Computed values

Task: estimate the r2SCAN result for MgInVS4 (No. 74).
Answer: effective mass of electrons 1.80 m₀

Q: What does r2SCAN give for Pd3Cu2Zn (No. 123) (remark: metallic, and in good metals electrons carry most of the heat)?
A: The Pugh ratio (K/G) is 2.89, the compressional wave velocity is 4.86 km s⁻¹, the shear sound velocity is 2.36 km s⁻¹, the mean sound velocity v_m is 2.66 km s⁻¹, the Debye temperature is 333 K and the amorphous limit of the lattice thermal conductivity is 0.94 W/mK.

Task: estimate the r2SCAN result for SrMg11Ag (C2/m).
Answer: number of 4d electrons per silver atom in filled states 9.9 and Ag 4d-band center vs. E_F (occupied states) -5.22 eV

Q: What does r2SCAN give for HfTi2Si (Cmcm)?
A: The width of the energy range where the principal components of Re ε differ in sign is 0.00 eV and the absorptive part ε_2 of the interband dielectric function averaged from 800 to 2500 nm is 31.

Q: What does r2SCAN give for Mo3Ni (Cmmm)?
A: The calculated bandgap is 0.00 eV.

Task: estimate the r2SCAN result for TlReF6 (No. 12).
Answer: magnetic moment at the Re site 0.91 μ_B

Q: What does r2SCAN+rVV10 give for Cs2KPaS4 (P2/m)?
A: The E_hull is 0.0 meV/atom, the cohesive energy of the solid is 4.41 eV atom⁻¹, the density is 4.32 g/cm³ and the ΔH_f (incl. SOC) is -1.716 eV atom⁻¹.

Q: What does r2SCAN give for Sm6WO12 (No. 148)?
A: The volume per atom is 14.5 Å^3/atom.